DFT results

Crystal  Symmetry  Case  Theory  Remark  Result
Al8CuPtRh2  C222  -  PBEsol  -  N(E) within ~0.4 eV of EF 0.414 states/eV per atom
body-centered cubic niobium metal  -  substitutional Ru dopant, 1 in 32  optPBE-vdW  -  N(E) within ~0.4 eV of EF 1.362 states/eV per atom
Sn4MgTe5  R-3m  (11-20) facet, 4.4 Å film  HSE03  -  calculated electronic band gap 1.64 eV
AlIn2MgSr  I-4m2  substitutional Sn on the Mg site, 1 in 5  TM  doubtful: it includes the strain energy of another functional's geometry  ΔE_sub 0.25 eV
CdScAlMg  I4/mmm  -  r2SCAN-L  -  formation energy from the elements -0.19 eV per atom
Al4Rh5Zr  P4/mmm  (1 0 1) facet, 8.7 Å film  r2SCAN  -  surface energy σ 2.55 J/m²
SrCuO2  Cmcm  Pt substituting for Cu, 1 in 8  BEEF-vdW  -  N(E) within ~0.4 eV of EF 0.208 states/eV per atom
Al2NbZr3C2  P3m1  neutral Zr-on-Nb antisite, 32-atom cell, from the pure elements  LDA  doubtful: it includes the strain energy of another functional's geometry  E_f -0.59 eV
GaZnBa  P6_3/mmc  (11-20) facet, 6.5 Å film  PBEsol  -  vacuum work function 3.02 eV
Ga2HfY2  P4/mbm  (1 0 0) facet, 18.2 Å film  HSE12s  -  N(E) within ~0.2 eV of EF 0.794 states/eV per atom
CrCu2Se4  -  substitutional Ga on the Cu site in a sheet, 1 in 8  PBEsol  -  total spin magnetic moment of the cell 2 Bohr magnetons; maximum local spin moment 1.086 Bohr magnetons
Zn2MnN3  Cmc2_1  (1 0 0) facet, 4.7 Å film  WC  not the ground state  calculated electronic band gap 0.00 eV
Sc3YCNS2  C2/m  -  r2SCAN  -  N(E) within ~0.4 eV of EF 0.255 states/eV per atom; Y4CNS2–Sc4CNS2 mixing energy (P2/m endmembers as reference) 41.25 meV/atom
CuAuCs2Se2  C2/m  (0 1 0) facet, 5.4 Å film  PBEsol  -  valence band maximum below the vacuum level 2.15 eV
CaPdAgZn  R3m  (11-20) surface, 6.6 Å film  HSE06  -  calculated electronic band gap 0.00 eV
tetragonal AIS  -  substitutional Zn on the In site, 1 in 8  r2SCAN  -  unit-cell edge length a 5.874 angstrom; unit-cell parameter c 11.19 angstrom; mean distance between the dopant and its 4 nearest neighbours 2.335 angstrom; per-atom volume change ΔV/V0 -1.988 %